Computed values

HSE06 run on β-silicon nitride, V_{N}, charge +2, spin 1/2, on the N site with 3 Si at a mean 1.73 Å, about Cs symmetry, nucleus: N with 3 Si at 1.68 to 1.76 Å, 4.71 Å from the atom with the most spin (remark: this charge is never the stable one) finished: smallest-magnitude principal value of the ¹⁴N hyperfine tensor = 9.86 MHz, ¹⁴N principal hyperfine coupling constant (middle by magnitude) = 10.0 MHz, principal ¹⁴N hyperfine coupling constant of largest magnitude = 16.1 MHz, core spin-polarisation contribution to the ¹⁴N Fermi contact term = -1.79 MHz